First-principles data

* clean ruthenium (0001) surface, TiBr4 adsorbed on a full inhibitor layer of butanethiol (bound by BuSH → C4H9S* + ½ H2; 5.7 per nm²), less one molecule per cell,, 1.57 nm² surface unit cell: transition-state theory on rev-vdW-DF2//r2SCAN+rVV10 (remark: not checked against measurements; it binds more strongly between the inhibitors; the adsorbed precursor is ionized, so this holds only at about one per cell; with estimated vibrations) Ea(molecular desorption, 400 °C) in the Arrhenius rate law 0.69 eV, log10[k_des,mol (s⁻¹)] at 250 °C 10.1, log10[k_des,mol (s⁻¹)] at 400 °C 11.6, log10[k_des,mol (s⁻¹)] at 550 °C 12.6
* 4H-SiC(0001), with one OH on each top Si atom, methoxo(methyl)bis(methylcyclopentadienyl)hafnium adsorbed, 0.98 nm² cell, gas at 10 Pa: transition-state theory on rev-vdW-DF2//r2SCAN+rVV10 (remark: not checked against measurements; on the hexagonally stacked one of this polytype's two terraces) log10 of the equilibrium fractional coverage by the intact molecule at 250 °C, ignoring reactions -9.0
* a-Si3N4 surface at coverages of 4.3 nm⁻² for F and 4.3 nm⁻² for NH, reaction N-H* + RuCp2 → N-Ru(C5H5)* + CpH (RuCp2 = bis(cyclopentadienyl)ruthenium), in-plane cell area 1.16 nm², pressure of the gas 10 Pa: transition-state theory on optB88-vdW//r2SCAN+rVV10 (remark: not checked against measurements; its edge-sharing tetrahedra may be unusually reactive; one patch of a glass that a learned potential made; the slab has a lower form) Arrhenius activation energy for desorption of the gaseous product at 250 °C 1.63 eV, lg(k_des/s⁻¹) for gaseous product desorption, T = 250 °C 3.5
* wurtzite ZnO(0001) surface hydroxylated with 5.6 OH/nm² at bridging sites, reaction O-[C3H9Si]* + MoCl5 → O-MoCl4* + [C3H9Si]Cl at a full inhibitor layer of (dimethylamino)trimethylsilane (bound by SiMe3(NMe2) + H* → SiC3H9* + C2H7N; 2.8 per nm²), 1.44 nm² surface unit cell: r2SCAN+rVV10 (remark: not checked against measurements; a surface atom is drawn up, over an unknown barrier; may be too low, as electrons probably enter the slab's coarsely sampled conduction band; other bonds change too; the polar slab has an unscreened field; the top may be a constrained point on the way into the layer) ΔE‡ relative to the separated reactants 0.73 eV